Calculated properties

According to DFT (r2SCAN), Be2SeS (P-4m2, tetragonal) (remark: signs depend on the cell's orientation) has an electrons' part of the Pockels coefficient (r13) of -0.47 pm/V and an electrons' part of the Pockels coefficient (r51) of -0.47 pm/V.
At the DFT (r2SCAN) level, GeSi (P-6m2, hexagonal) (remark: signs depend on the cell's orientation) shows an electrons' part of the Pockels coefficient (r22) of 0.04 pm/V.